Calculated properties

Na2IrF6 (P-31m), at 7.5 GPa; DFT (r2SCAN); total magnetic moment per atom 0.11 μB/atom
WCrPt2 (Cmmm); optB86b-vdW+SOC (remark: not the ground state); total magnetic moment per atom 0.45 μB/atom